Calculated properties

Ti2Ir9Zn (P4/mmm) | r²SCAN (remark: metallic, and in good metals electrons carry most of the heat) | K/μ 2.18 | longitudinal acoustic velocity 5.19 km s⁻¹ | transverse acoustic velocity 2.77 km s⁻¹ | Debye-averaged speed of sound 3.10 km s⁻¹ | Debye temperature 380 K | lower limit of lattice thermal conductivity 1.0 W/(m K)